At the CCSD(T)//ωB97X-D3(BJ) level, the gas-phase dissociative electron attachment e⁻ + PGMEA → CH3OCH2C(CH3)OC(O)CH3⁻ (as loosely held pieces) + H (parent molecule: 1-methoxy-2-propyl acetate) (remark: not checked against measurements) shows a thermodynamic threshold energy at 0 K of 2.84 eV.